Calculated properties

coesite (SiO2), Si_i defect, in the growth that favours it most by r²SCAN with HSE06 band edges → formation energy with Fermi level at valence band top (charge -2) 19.18 eV
tialite (Al2TiO5), F_O defect, site 8f at 0 0.04 0.62, in the growth that favours it most by r²SCAN with HSE06 band edges → formation energy with Fermi level at valence band top (charge +1) -3.28 eV, formation energy with Fermi level at valence band top (charge 0) 0.54 eV
orthorhombic Cd4TeSe3 (space group No. 25), Va_Cd defect, site 1a at 0 0 0, in the growth that favours it most by r²SCAN+rVV10 with HSE06 band edges (remark: further charges may be stable) → formation energy with Fermi level at valence band top (charge +2) 1.70 eV, formation energy with Fermi level at valence band top (charge 0) 1.96 eV, formation energy with Fermi level at valence band top (charge -1) 2.28 eV, formation energy with Fermi level at valence band top (charge -2) 3.06 eV
half-Heusler VRuSb, O_Sb defect, in the growth that favours it most by r²SCAN with HSE06 band edges → formation energy with Fermi level at valence band top (charge +1) 5.68 eV
Ag4HgGe2S7 (space group Cc), Ge vacancy, site 4a at 0.35 0.33 0.78, in the growth that favours it most by r²SCAN with HSE06 band edges (remark: further charges may be stable) → formation energy with Fermi level at valence band top (charge +2) 0.18 eV, formation energy with Fermi level at valence band top (charge +1) 0.67 eV, formation energy with Fermi level at valence band top (charge 0) 1.66 eV, formation energy with Fermi level at valence band top (charge -1) 3.07 eV, formation energy with Fermi level at valence band top (charge -2) 3.73 eV, formation energy with Fermi level at valence band top (charge -3) 5.50 eV
AuAlSe2 (space group Ibam), Ni on Al's site, in the growth that favours it most by r²SCAN+rVV10 with HSE06 band edges → formation energy with Fermi level at valence band top (charge +1) 1.88 eV, formation energy with Fermi level at valence band top (charge 0) 1.15 eV, formation energy with Fermi level at valence band top (charge -1) 1.16 eV, formation energy with Fermi level at valence band top (charge -2) 2.98 eV, formation energy with Fermi level at valence band top (charge -3) 5.58 eV
1T-ZrSe2 (space group P-3m1), N on Se's site, in the growth that favours it most by r²SCAN+rVV10 with HSE06 band edges → formation energy with Fermi level at valence band top (charge 0) 1.37 eV, formation energy with Fermi level at valence band top (charge -1) 1.38 eV
orthorhombic CaZrO3, N_O defect, site 8d at 0.2 0.56 0.7, in the growth that favours it most by r²SCAN with HSE06 band edges → formation energy with Fermi level at valence band top (charge +3) -3.15 eV, formation energy with Fermi level at valence band top (charge +2) -1.59 eV, formation energy with Fermi level at valence band top (charge 0) 2.26 eV, formation energy with Fermi level at valence band top (charge -1) 4.46 eV
triclinic BiNbO4, Pb_Bi defect, site 2i at 0.27 0.12 0.63, in the growth that favours it most by r²SCAN with HSE06 band edges → formation energy with Fermi level at valence band top (charge +1) 0.21 eV, formation energy with Fermi level at valence band top (charge 0) 1.33 eV, formation energy with Fermi level at valence band top (charge -1) 2.13 eV
cubic ZnRh2Se4 (space group No. 227), H_i defect, in the growth that favours it most by r²SCAN with HSE06 band edges (remark: further charges may be stable) → formation energy with Fermi level at valence band top (charge +1) 1.04 eV, formation energy with Fermi level at valence band top (charge 0) 2.00 eV, formation energy with Fermi level at valence band top (charge -1) 2.95 eV
monoclinic MgTeO4 (space group No. 13), C_O defect, site 4g at 0.28 0.4 0.07, in equilibrium with the phases into which the crystal would decompose by r²SCAN with HSE06 band edges → formation energy with Fermi level at valence band top (charge +2) 4.19 eV, formation energy with Fermi level at valence band top (charge +1) 4.63 eV, formation energy with Fermi level at valence band top (charge 0) 6.96 eV, formation energy with Fermi level at valence band top (charge -1) 10.55 eV, formation energy with Fermi level at valence band top (charge -2) 13.81 eV
monoclinic GaVO4 (space group No. 12), Si_Ga defect, in the growth that favours it most by r²SCAN with HSE06 band edges (remark: further charges may be stable) → formation energy with Fermi level at valence band top (charge +1) -1.80 eV, formation energy with Fermi level at valence band top (charge 0) 1.17 eV
andalusite (Al2SiO5), O_i defect, in the growth that favours it most by r²SCAN with HSE06 band edges → formation energy with Fermi level at valence band top (charge +2) 1.92 eV, formation energy with Fermi level at valence band top (charge +1) 2.12 eV, formation energy with Fermi level at valence band top (charge 0) 3.42 eV, formation energy with Fermi level at valence band top (charge -1) 5.71 eV, formation energy with Fermi level at valence band top (charge -2) 9.62 eV
frankdicksonite (BaF2), Cu_i defect, in the growth that favours it most by r²SCAN with HSE06 band edges → formation energy with Fermi level at valence band top (charge +3) -4.83 eV, formation energy with Fermi level at valence band top (charge +2) -4.97 eV, formation energy with Fermi level at valence band top (charge +1) -1.93 eV, formation energy with Fermi level at valence band top (charge 0) 4.17 eV, formation energy with Fermi level at valence band top (charge -1) 10.69 eV
RbMgAsI6 (space group P312), Ge on As's site, in equilibrium with the phases into which the crystal would decompose by r²SCAN+rVV10 with HSE06 band edges → formation energy with Fermi level at valence band top (charge +1) -0.01 eV, formation energy with Fermi level at valence band top (charge 0) 0.26 eV, formation energy with Fermi level at valence band top (charge -1) 1.78 eV
orthorhombic Ca4As3 (space group No. 55), P_As defect, site 8i at 0.16 0.18 0.23, in the growth that favours it most by r²SCAN+rVV10 with HSE06 band edges (remark: further charges may be stable) → formation energy with Fermi level at valence band top (charge +2) -0.32 eV, formation energy with Fermi level at valence band top (charge 0) -0.02 eV
orthorhombic (H3O)LiSO4 (space group No. 33), Va_O defect, site 4a at 0.01 0.3 0.47, in the growth that favours it most by r²SCAN with HSE06 band edges (remark: further charges may be stable) → formation energy with Fermi level at valence band top (charge +2) -3.75 eV, formation energy with Fermi level at valence band top (charge 0) 1.94 eV
monoclinic Y2O3 (space group No. 12), O_i defect, in the growth that favours it most by r²SCAN with HSE06 band edges (remark: further charges may be stable) → formation energy with Fermi level at valence band top (charge +1) 1.42 eV, formation energy with Fermi level at valence band top (charge 0) 1.73 eV, formation energy with Fermi level at valence band top (charge -1) 4.19 eV, formation energy with Fermi level at valence band top (charge -2) 6.54 eV
tetragonal AgAlSiSe4 (space group No. 82), Se_Si defect, in the growth that favours it most by r²SCAN+rVV10 with HSE06 band edges (remark: further charges may be stable) → formation energy with Fermi level at valence band top (charge +2) 1.81 eV, formation energy with Fermi level at valence band top (charge 0) 1.58 eV, formation energy with Fermi level at valence band top (charge -1) 3.22 eV, formation energy with Fermi level at valence band top (charge -2) 5.35 eV, formation energy with Fermi level at valence band top (charge -3) 8.23 eV, formation energy with Fermi level at valence band top (charge -4) 11.31 eV
hexagonal La3BeAlS7 (space group No. 173), F_S defect, site 6c at 0.11 0.59 0.28, in the growth that favours it most by r²SCAN with HSE06 band edges (remark: further charges may be stable) → formation energy with Fermi level at valence band top (charge +1) -1.37 eV
monoclinic TiAs2O7 (space group No. 15), H_i defect, in the growth that favours it most by r²SCAN with HSE06 band edges → formation energy with Fermi level at valence band top (charge +1) -2.53 eV, formation energy with Fermi level at valence band top (charge 0) 1.27 eV, formation energy with Fermi level at valence band top (charge -1) 5.80 eV
rhombohedral B4C (space group No. 166), P_C defect, site 3a at 0 0 0, in the growth that favours it most by r²SCAN with HSE06 band edges → formation energy with Fermi level at valence band top (charge +1) 1.70 eV, formation energy with Fermi level at valence band top (charge 0) 3.24 eV, formation energy with Fermi level at valence band top (charge -1) 6.01 eV
orthorhombic Sr3AlP3 (space group No. 64), Fe_Al defect, in the growth that favours it most by r²SCAN+rVV10 with HSE06 band edges → formation energy with Fermi level at valence band top (charge +3) 0.30 eV, formation energy with Fermi level at valence band top (charge +2) 0.02 eV, formation energy with Fermi level at valence band top (charge +1) 0.02 eV, formation energy with Fermi level at valence band top (charge 0) 0.38 eV, formation energy with Fermi level at valence band top (charge -1) 1.79 eV, formation energy with Fermi level at valence band top (charge -2) 4.04 eV
triclinic CuZn3InS5 (space group No. 1), Sn_In defect, site 1a at 1.0 0.6 0.2, in the growth that favours it most by r²SCAN with HSE06 band edges → formation energy with Fermi level at valence band top (charge +1) -0.53 eV, formation energy with Fermi level at valence band top (charge 0) 0.91 eV, formation energy with Fermi level at valence band top (charge -1) 2.43 eV